Simulation summary

compound & space group & case & functional & remark & result \\
\hline
Ba$_{2}$Pd$_{2}$SiGe$_{5}$ & Amm2 & shear strain of +3.6% between the [010] and [100] directions & PBEsol & doubtful & ΔE vs. the undeformed cell 2.089 meV/atom \\
Ag$_{2}$HgSiSe$_{4}$ & I$\bar{4}$2m & shear strain of +4.5% between the [110] and [001] directions & r2SCAN & - & ΔE vs. the undeformed cell 2.794 meV/atom; shear stress σ$_{s}$ 0.779 GPa \\
InSbSeTe2 & C2/m & +2% uniaxial strain along [010] & rVV10 & - & ΔE vs. the undeformed cell 1.799 meV/atom; uniaxial stress σ (positive in tension) 0.899 GPa \\
Pb3CdTe4 & Pmmm & +2% biaxial strain in the (001) plane, other dimensions held & r2SCAN & - & ΔE vs. the undeformed cell 8.148 meV/atom; average in-plane stress (σ$_{xx}$ + σ$_{yy}$)/2 (tensile > 0) 1.873 GPa \\
zinc-blende InP & - & uniaxial strain ε = +2.4% along [110] & r2SCAN & - & ΔE vs. the undeformed cell 4.118 meV/atom; uniaxial stress σ (positive in tension) 2.119 GPa \\
Sr$_{2}$CuZnO$_{4}$ & P4/mmm & biaxial ε$_{∥}$ = +1%, (001) plane & CHGNet 0.3.0 (machine-learned potential) & - & ΔE vs. the undeformed cell 1.582 meV/atom; average in-plane stress (σ$_{xx}$ + σ$_{yy}$)/2 (tensile > 0) 1.591 GPa \\
InGaAlN$_{3}$ & Cm & biaxial ε$_{∥}$ = +0.8%, (010) plane & PBEsol & - & ΔE vs. the undeformed cell 1.566 meV/atom; average in-plane stress (σ$_{xx}$ + σ$_{yy}$)/2 (tensile > 0) 2.901 GPa \\
SiSn & P6$_{3}$mc & -1.5% equibiaxial strain in (0001), other strain components zero & PBEsol & - & ΔE vs. the undeformed cell 6.194 meV/atom; average in-plane stress (σ$_{xx}$ + σ$_{yy}$)/2 (tensile > 0) -2.542 GPa \\
FrLuSe$_{2}$ & R$\bar{3}$m & biaxial ε$_{∥}$ = +0.8%, (10$\bar{1}$0) plane & r2SCAN+SOC & - & ΔE vs. the undeformed cell 1.067 meV/atom; average in-plane stress (σ$_{xx}$ + σ$_{yy}$)/2 (tensile > 0) 0.662 GPa \\
CuAlSnSe4 & I-4 & +2% biaxial strain in the (001) plane & LDA & - & ΔE vs. the undeformed cell 3.156 meV/atom; average in-plane stress (σ$_{xx}$ + σ$_{yy}$)/2 (tensile > 0) 1.065 GPa \\
LiAgAl$_{2}$Se$_{4}$ & I$\bar{4}$2m & shear strain of +5.4% between the [110] and [001] directions & r2SCAN & - & ΔE vs. the undeformed cell 4.342 meV/atom; shear stress σ$_{s}$ 1.090 GPa \\
4H-Ag & - & uniaxial strain ε = -1.2% along [11$\bar{2}$0] & EAM (force field) & - & ΔE vs. the undeformed cell 0.842 meV/atom; uniaxial stress σ (positive in tension) -1.349 GPa \\